Calculated properties

formula; space group; case; method; shortest S-Si distance [Å]; shortest S-Mo distance [Å]; distance of S from the nearest ideal Si site [Å]; length of S's hop [Å]
MoSi2; I4/mmm; S migration by the interstitial mechanism, at the highest saddle for diffusion in three dimensions, S next to 4 Si and 4 Mo; r2SCAN meta-GGA; 2.16; 2.58; 1.61; 1.05